compound; case; functional; remark; result
MgAl₂O₄ in the amorphous state; one triplet O2 molecule; r2SCAN on r2SCAN+rVV10 geometries; "not checked against measurements; a learned potential made the glass; the search can miss sites where the gas takes an electron or reacts; in some cells the gas is partly an ion, which semilocal DFT favours"; solution energy at the lowest site (from the free gas, negative if bound, median over 5 cells) 0.95 eV
Sc₂O₃ in the amorphous state; one triplet O2 molecule; PBE0-D3(BJ) on r2SCAN+rVV10 geometries; "not checked against measurements; a learned potential made the glass; the search can miss sites where the gas takes an electron or reacts; in some cells the gas is partly an ion, which semilocal DFT favours, or some of the gas's spin passes to the glass"; solution energy at the lowest site (from the free gas, negative if bound, median over 5 cells) 1.90 eV
GeO₂ in the amorphous state; one H2O molecule; r2SCAN on r2SCAN+rVV10 geometries; "not checked against measurements; a learned potential made the glass"; solution energy at the lowest site (from the free gas, negative if bound, median over 5 cells) -0.74 eV
B-doped silica glass with B/Si = 4/15 (simulated as Si₃₀B₈O₇₂); one He atom; r2SCAN+rVV10; "not checked against measurements; the glass is a bond-switching model"; "solution energy at the lowest site (from the free gas, negative if bound, median over 5 cells) -0.04 eV; solution energy at the lowest site with zero-point energy (from the free gas, negative if bound, median over 5 cells) -0.03 eV"
amorphous Si₅₂N₅₆H₁₆ (a model of Si-rich SiN:H at 13 at.% H concentration); one triplet O2 molecule; r2SCAN on r2SCAN+rVV10 geometries; "not checked against measurements; the glass is a bond-switching model; the search can miss sites where the gas takes an electron or reacts"; solution energy at the lowest site (from the free gas, negative if bound, median over 5 cells) 0.11 eV
amorphous As2Se3; one CO2 molecule; r2SCAN on r2SCAN+rVV10 geometries; "not checked against measurements; a learned potential made the glass"; solution energy at the lowest site (from the free gas, negative if bound, median over 5 cells) 0.06 eV